DFT results

With GW (G0W0 from PBEsol), we obtain for macedonite (lead titanium oxide) (uniaxially strained by +2% along [100]) a theoretical VBM–CBM gap of 3.71 eV.

With HSE06+D3, we obtain for orthorhombic bismuth trisulfide (shear strain of +3.6% between the [010] and [100] directions) a theoretical VBM–CBM gap of 2.11 eV. Experimentally, unstrained Bi2S3 (orthorhombic, Pnma) has a band gap of 1.3 eV.